Calculated properties

compound & symmetry & case & method & density [g/cm³] & volume change from the perfect crystal with as many sites (uncertain by 0.5 points or more) [%] \\
\hline
Rh & Fm$\bar{3}$m & randomly distributed Ta_Rh substitutional defects, concentration of 12.0 per 100 host sites & DFT-PBEsol & 13.4 & 3.2 \\